Relaxed structures from a DFT study of these cases:
- RuO4 adsorbed on a full inhibitor layer of butyltrihydroxysilane (bound by Si(nBu)(OH)3 → SiC4H11O3* + ½ H2; 5.4 per nm²) on bare Cu(111)
- the reaction [C4H10O3Si]H* + RuO4 → [C4H10O3Si]ORuO2(OH)* at a full inhibitor layer of butyltrihydroxysilane (bound by Si(nBu)(OH)3 → SiC4H11O3* + ½ H2; 5.4 per nm²) on bare Cu(111)
- the reaction RuO4 → RuO3* + O* at a full inhibitor layer of butyltrihydroxysilane (bound by Si(nBu)(OH)3 → SiC4H11O3* + ½ H2; 5.4 per nm²) on bare Cu(111)
- RuO4 adsorbed on a full inhibitor layer of butyltrihydroxysilane (bound by Si(nBu)(OH)3 → SiC4H11O3* + ½ H2; 5.4 per nm²), less one molecule per cell, on bare Cu(111)
- the reaction RuO4 → RuO3* + O* at a full inhibitor layer of butyltrihydroxysilane (bound by Si(nBu)(OH)3 → SiC4H11O3* + ½ H2; 5.4 per nm²), less one molecule per cell, on bare Cu(111)
- the reaction RuO4 → RuO4* (between the inhibitors) at a full inhibitor layer of butyltrihydroxysilane (bound by Si(nBu)(OH)3 → SiC4H11O3* + ½ H2; 5.4 per nm²), less one molecule per cell, on bare Cu(111)

They can include metastable forms and reference structures, such as a clean host or a free molecule. Learned potentials proposed many of the starting structures, and made any amorphous part.

A slab (C28Cu108H77O25RuSi7, net moment 0.5 μB), relaxed in r2SCAN+rVV10 with the first 54 atoms held:
246
Lattice="13.0813 0 0 -6.5407 11.3288 0 0 0 27.5" pbc="T T F"
Cu 2.907 0 6
Cu 7.267 0 6
Cu 11.628 0 6
Cu 0.727 1.259 6
Cu 5.087 1.259 6
Cu 9.448 1.259 6
Cu -1.454 2.518 6
Cu 2.907 2.518 6
Cu 7.267 2.518 6
Cu 0.727 3.776 6
Cu 5.087 3.776 6
Cu 9.448 3.776 6
Cu -1.454 5.035 6
Cu 2.907 5.035 6
Cu 7.267 5.035 6
Cu -3.634 6.294 6
Cu 0.727 6.294 6
Cu 5.087 6.294 6
Cu -1.454 7.553 6
Cu 2.907 7.553 6
Cu 7.267 7.553 6
Cu -3.634 8.811 6
Cu 0.727 8.811 6
Cu 5.087 8.811 6
Cu -5.814 10.07 6
Cu -1.453 10.07 6
Cu 2.907 10.07 6
Cu 1.454 0 8.055
Cu 5.814 0 8.055
Cu 10.174 0 8.055
Cu -0.727 1.259 8.055
Cu 3.634 1.259 8.055
Cu 7.994 1.259 8.055
Cu 1.454 2.518 8.055
Cu 5.814 2.518 8.055
Cu 10.174 2.518 8.055
Cu -0.727 3.776 8.055
Cu 3.634 3.776 8.055
Cu 7.994 3.776 8.055
Cu -2.907 5.035 8.055
Cu 1.454 5.035 8.055
Cu 5.814 5.035 8.055
Cu -0.727 6.294 8.055
Cu 3.634 6.294 8.055
Cu 7.994 6.294 8.055
Cu -2.907 7.553 8.055
Cu 1.454 7.553 8.055
Cu 5.814 7.553 8.055
Cu -5.087 8.811 8.055
Cu -0.727 8.811 8.055
Cu 3.634 8.811 8.055
Cu -2.907 10.07 8.055
Cu 1.454 10.07 8.055
Cu 5.814 10.07 8.055
Cu 10.896 1.233 10.099
Cu 6.53 1.265 10.087
Cu -0.034 2.488 10.138
Cu 4.326 2.526 10.113
Cu 8.692 2.519 10.086
Cu 2.168 3.735 10.073
Cu 10.894 3.76 10.116
Cu -0.027 5.016 10.088
Cu 4.365 5.015 10.109
Cu 2.168 6.265 10.068
Cu 6.543 6.281 10.138
Cu 0.008 7.519 10.14
Cu 4.372 7.526 10.079
Cu 8.721 7.514 10.108
Cu -2.149 8.79 10.105
Cu 2.17 8.802 10.072
Cu 6.535 8.789 10.09
Cu 4.358 10.047 10.125
Cu -4.359 10.057 10.067
Cu -0.026 10.061 10.083
Cu -2.216 11.309 10.098
Cu 2.183 11.316 10.096
Cu 6.52 11.319 10.116
Cu 2.15 1.237 10.168
Cu 6.539 3.783 10.155
Cu 8.713 5.042 10.162
Cu -2.183 6.281 10.164
Cu 5.042 1.244 12.045
Cu 2.875 7.452 12.026
Cu -3.596 8.785 12.029
Cu 7.208 0.045 12.082
Cu 9.413 1.258 12.058
Cu 0.691 3.712 12.061
Cu 9.415 3.774 12.108
Cu 2.945 4.979 12.052
Cu 5.069 6.252 12.123
Cu 7.318 7.59 12.129
Cu 0.716 8.769 12.117
Cu 5.152 8.76 12.148
Cu -5.79 10.049 12.053
Cu -1.494 10.114 12.147
Cu 0.642 1.235 12.216
Cu 2.882 2.443 12.204
Cu 7.246 2.499 12.171
Cu 11.576 2.483 12.195
Cu 5.075 3.715 12.173
Cu -1.452 4.989 12.168
Cu 7.291 5.041 12.236
Cu 0.731 6.254 12.152
Cu -1.41 7.557 12.207
Cu 2.943 10.078 12.167
Cu -3.676 11.284 12.195
Cu 5.085 11.263 12.175
Cu -3.578 6.315 12.265
O 1.372 10.119 13.285
O 3.662 8.531 13.412
O 1.62 4.846 13.496
O 10.176 2.13 13.737
O 6.808 8.051 13.976
O -1.458 10.587 14.039
O 0.263 1.147 14.133
O 5.088 3.777 14.121
O -4.332 10.741 14.101
O 7.137 2.193 14.177
O -1.315 4.924 14.165
O 4.922 6.168 14.164
O -0.86 7.963 14.157
O 4.452 11.016 14.176
O 2.651 2.592 14.264
H 4.928 5.104 14.262
O 7.367 5.468 14.282
O -3.395 6.475 14.276
H 8.32 5.784 14.39
H 0.059 7.656 14.463
H -3.825 9.976 14.532
H 1.821 10.998 14.531
H 7.733 1.484 14.592
H -0.658 4.277 14.59
H 3.433 2.174 14.724
H 5.204 10.591 14.705
H 4.917 0.59 14.793
H 0.219 2.445 14.816
Si 1.848 3.928 14.836
Si 6.36 6.711 14.763
H 6.678 9.279 14.837
Si 10.209 0.955 14.886
H 9.557 3.503 14.915
O 1.428 7.324 14.945
H -3.266 7.952 14.894
Si -1.447 9.29 14.99
Si 1 0.049 15.057
O 8.659 0.423 15.133
Si 5.838 2.713 15.068
Ru 2.873 8.275 15.111
O 0.352 3.373 15.25
Si -2.514 5.455 15.184
O -3.034 8.868 15.239
O 4.783 1.466 15.287
O 6.508 10.131 15.364
O 9.641 4.176 15.614
H 3.507 5.294 16.01
C 2.59 4.772 16.3
H 11.856 1.889 16.449
H 0.243 10.347 16.356
H 2.645 1.073 16.526
C 10.856 1.456 16.541
H 7.268 3.996 16.507
H -0.843 6.651 16.457
O 3.66 8.782 16.49
C -0.468 9.532 16.546
H 1.877 5.567 16.553
C 6.354 6.958 16.597
C 1.63 0.691 16.676
C 6.418 3.334 16.707
C -1.771 6.14 16.739
H 8.403 7.643 16.656
H 0.154 8.64 16.679
H 5.842 7.909 16.786
H 10.222 2.282 16.882
H 1.024 1.562 16.95
H 5.729 6.187 17.058
H 7.546 1.539 17.206
H 5.643 3.952 17.173
H 8.192 5.982 17.193
H -2.423 6.91 17.167
C 7.748 6.985 17.237
H 3.522 3.078 17.299
H -0.875 4.26 17.346
H 4.911 10.818 17.256
C 2.827 3.894 17.532
C 10.84 0.335 17.586
H -4.293 10.154 17.593
C 6.845 2.233 17.688
H 3.282 11.266 17.683
H 1.89 3.409 17.828
C -1.449 5.078 17.797
H -1.754 10.756 17.791
C -4.911 11.026 17.839
C -1.217 9.802 17.852
H 5.973 1.63 17.971
H -1.98 9.032 18.021
H -5.925 10.641 17.993
H -2.378 4.625 18.162
H 4.266 5.234 18.4
H 8.389 3.378 18.634
H 0.261 6.106 18.585
C 3.37 4.687 18.715
C 7.75 7.483 18.682
H 7.396 8.517 18.692
H 0.503 10.602 18.845
C 11.333 0.805 18.949
H 12.366 1.159 18.854
C 7.497 2.815 18.937
H 3.165 0.674 18.983
H 2.64 5.454 18.998
C -0.658 5.647 18.97
H -4.295 7.511 19.039
C -0.249 9.827 19.03
C 2.133 0.333 19.13
H 0.297 8.877 19.053
H 1.548 1.239 19.33
H 10.746 1.674 19.269
H 6.811 3.545 19.38
H -1.23 6.46 19.433
H 5.85 6.678 19.363
H 8.519 1.004 19.551
H 4.424 3.035 19.64
H 0.266 3.779 19.562
H 7.229 5.612 19.648
C 6.907 6.655 19.639
H 5.283 10.154 19.683
C 3.699 3.808 19.913
C 7.864 1.767 19.977
C -0.314 4.591 20.01
C 4.711 11.032 19.996
H -3.915 9.815 20.15
H 3.677 10.707 20.14
H 2.806 3.301 20.286
C -4.487 10.728 20.328
H 6.972 1.263 20.354
H -1.219 4.148 20.434
C -0.923 10.064 20.372
H -1.49 10.998 20.372
H -5.521 10.436 20.526
H -1.623 9.258 20.607
H 4.123 4.389 20.733
H 6.985 7.038 20.659
H 8.382 2.212 20.829
H 0.273 5.005 20.832
H 11.638 0.03 20.964
H -0.193 10.117 21.183
H -4.092 11.197 21.232

A slab (C28Cu108H77O25RuSi7, net moment 0.4 μB), relaxed in r2SCAN+rVV10 with the first 54 atoms held:
246
Lattice="13.0813 0 0 -6.5407 11.3288 0 0 0 27.5" pbc="T T F"
Cu 2.907 0 6
Cu 7.267 0 6
Cu 11.628 0 6
Cu 0.727 1.259 6
Cu 5.087 1.259 6
Cu 9.448 1.259 6
Cu -1.454 2.518 6
Cu 2.907 2.518 6
Cu 7.267 2.518 6
Cu 0.727 3.776 6
Cu 5.087 3.776 6
Cu 9.448 3.776 6
Cu -1.454 5.035 6
Cu 2.907 5.035 6
Cu 7.267 5.035 6
Cu -3.634 6.294 6
Cu 0.727 6.294 6
Cu 5.087 6.294 6
Cu -1.454 7.553 6
Cu 2.907 7.553 6
Cu 7.267 7.553 6
Cu -3.634 8.811 6
Cu 0.727 8.811 6
Cu 5.087 8.811 6
Cu -5.814 10.07 6
Cu -1.453 10.07 6
Cu 2.907 10.07 6
Cu 1.454 0 8.055
Cu 5.814 0 8.055
Cu 10.174 0 8.055
Cu -0.727 1.259 8.055
Cu 3.634 1.259 8.055
Cu 7.994 1.259 8.055
Cu 1.454 2.518 8.055
Cu 5.814 2.518 8.055
Cu 10.174 2.518 8.055
Cu -0.727 3.776 8.055
Cu 3.634 3.776 8.055
Cu 7.994 3.776 8.055
Cu -2.907 5.035 8.055
Cu 1.454 5.035 8.055
Cu 5.814 5.035 8.055
Cu -0.727 6.294 8.055
Cu 3.634 6.294 8.055
Cu 7.994 6.294 8.055
Cu -2.907 7.553 8.055
Cu 1.454 7.553 8.055
Cu 5.814 7.553 8.055
Cu -5.087 8.811 8.055
Cu -0.727 8.811 8.055
Cu 3.634 8.811 8.055
Cu -2.907 10.07 8.055
Cu 1.454 10.07 8.055
Cu 5.814 10.07 8.055
Cu 2.15 1.239 10.149
Cu 10.897 1.235 10.1
Cu 6.532 1.26 10.084
Cu -0.032 2.487 10.149
Cu 4.324 2.528 10.106
Cu 8.691 2.514 10.08
Cu 2.165 3.741 10.076
Cu 6.533 3.778 10.15
Cu 10.897 3.759 10.103
Cu -0.026 5.017 10.089
Cu 4.366 5.02 10.115
Cu 8.708 5.045 10.135
Cu 2.167 6.266 10.072
Cu 6.545 6.285 10.142
Cu 0.006 7.516 10.142
Cu 4.374 7.523 10.078
Cu 8.717 7.525 10.108
Cu -2.154 8.787 10.111
Cu 2.172 8.798 10.075
Cu 6.545 8.803 10.12
Cu 4.352 10.048 10.116
Cu -4.365 10.057 10.068
Cu -0.025 10.056 10.081
Cu -2.215 11.305 10.094
Cu 2.185 11.313 10.099
Cu 6.526 11.308 10.135
Cu -2.181 6.277 10.156
Cu 5.045 1.248 12.033
Cu 2.881 7.45 12.034
Cu -3.592 8.789 12.036
Cu 7.211 0.039 12.079
Cu 9.411 1.264 12.062
Cu 0.691 3.722 12.077
Cu 9.416 3.776 12.068
Cu 2.948 4.986 12.057
Cu 5.087 6.261 12.141
Cu 0.716 8.753 12.117
Cu 5.135 8.767 12.129
Cu -5.779 10.05 12.128
Cu -1.479 10.109 12.147
Cu 0.628 1.254 12.224
Cu 2.866 2.449 12.183
Cu 7.243 2.489 12.167
Cu 11.567 2.483 12.201
Cu 5.066 3.713 12.171
Cu -1.457 4.984 12.161
Cu 7.302 5.015 12.214
Cu -3.608 6.314 12.217
Cu 0.731 6.25 12.163
Cu -1.409 7.551 12.214
Cu 7.303 7.578 12.152
Cu 2.94 10.067 12.176
Cu -3.646 11.313 12.165
Cu 5.072 11.264 12.163
O 1.363 10.102 13.279
O 3.689 8.499 13.428
O 1.652 4.859 13.522
O 10.16 2.084 13.772
O -4.564 10.525 13.769
O -1.442 10.559 14.048
O 4.998 3.736 14.119
O -1.317 4.81 14.076
O 7.056 7.867 14.059
O 7.121 2.198 14.184
O 2.573 2.525 14.24
O 5.031 6.154 14.175
O -0.882 7.926 14.215
O 4.443 10.991 14.176
O 0.245 1.087 14.314
H 4.942 5.105 14.26
O 7.335 5.184 14.276
O -3.353 6.515 14.251
H 0.041 7.646 14.514
H 1.774 10.95 14.526
H 7.694 1.472 14.595
H -3.328 7.451 14.618
H 3.383 2.133 14.666
H 9.681 3.38 14.731
H 8.16 4.828 14.708
H -3.669 9.46 14.667
H 5.174 10.514 14.693
H 4.922 0.538 14.756
H 0.266 1.991 14.759
Si 1.87 3.917 14.842
H -0.358 3.984 14.821
Si 6.521 6.539 14.791
Si 10.166 0.892 14.902
H 6.679 9.121 14.855
Si 5.791 2.689 15.05
O 1.45 7.343 15.022
Si -1.48 9.273 15.007
Si -5.473 11.145 14.977
O 8.616 0.369 15.14
Si -2.459 5.373 15.055
Ru 2.939 8.217 15.148
O 4.762 1.423 15.238
O -3.08 8.858 15.195
O 0.368 3.437 15.306
O 9.487 4.182 15.281
O 6.463 10.005 15.311
H 3.587 5.252 15.943
H 2.971 0.673 16.238
C 2.832 4.541 16.294
C 2.03 0.188 16.508
C 10.762 1.472 16.548
H 11.75 1.936 16.465
H -0.775 6.282 16.528
O 3.775 8.722 16.503
H 0.17 10.213 16.527
H 7.19 3.925 16.61
C 6.48 6.776 16.623
C -0.608 9.447 16.636
C 6.326 3.263 16.731
H 3.387 3.668 16.668
C -1.823 5.999 16.681
H 10.083 2.295 16.813
H 5.91 7.7 16.771
H 8.438 7.671 16.807
H -0.067 8.51 16.817
H -2.353 6.926 16.932
H -4.226 10.531 16.897
H 8.404 5.947 17.144
H 1.513 6.045 17.112
H 5.889 5.983 17.093
H 0.98 1.946 17.249
H 5.536 3.874 17.18
H 7.43 1.46 17.257
C 7.851 6.882 17.293
C 2.055 5.16 17.459
H 4.942 10.981 17.49
C 1.344 0.981 17.624
C 10.744 0.44 17.679
C 6.694 2.138 17.707
H -1.31 4.14 17.666
H 3.234 11.257 17.708
H 1.297 4.457 17.824
C -1.489 9.76 17.85
H -1.892 10.775 17.766
H 5.808 1.526 17.915
C -1.92 5.029 17.863
H -2.362 9.093 17.869
H 0.462 0.438 17.98
H 10.131 4.667 17.974
H 3.75 6.243 18.197
H 3.179 1.755 18.43
C 2.996 5.554 18.594
H -5.355 9.335 18.622
C 2.289 1.225 18.798
H 8.182 3.235 18.797
C 7.773 7.174 18.791
H 6.128 8.604 18.765
H 3.538 4.662 18.933
C 11.014 1.097 19.028
H 11.936 1.685 18.96
C 7.254 2.69 19.015
H -0.436 6.019 19.051
C 7.162 8.533 19.11
H 0.151 10.267 19.14
H 2.647 0.257 19.167
H 10.219 1.823 19.234
C -1.469 5.675 19.167
H 8.783 7.121 19.214
H -0.347 8.59 19.234
C -0.729 9.615 19.162
H 7.194 6.381 19.28
H -2.068 6.577 19.342
H 6.555 3.434 19.416
H 1.766 7.113 19.458
H 1.286 2.978 19.588
H 8.17 0.835 19.661
C 2.289 6.206 19.773
C 1.653 2.009 19.936
H 5.424 10.748 20.012
C 7.512 1.612 20.057
C 11.122 0.098 20.169
H -0.961 3.849 20.223
H 1.552 5.531 20.218
H 7.167 8.728 20.184
H 3.68 10.812 20.241
H 6.579 1.131 20.359
H 0.804 1.466 20.36
C -1.577 4.741 20.363
H -2.468 9.286 20.414
C -1.585 9.931 20.38
H -1.937 10.965 20.354
H 10.473 4.406 20.505
H 2.996 6.488 20.556
H 2.365 2.196 20.743
H 7.984 2.02 20.953
H 11.265 0.595 21.131
H -1.254 5.228 21.285
H -1.032 9.79 21.31
